| formula | space group | functional | density [g/cm³] | energy above competing phases [meV/atom] | cohesive energy [eV/atom] |
|---|---|---|---|---|---|
| triclinic Li₇CuTe₂O₁₀ | P1̄ | r2SCAN | 4.50 | 50 | 4.12 |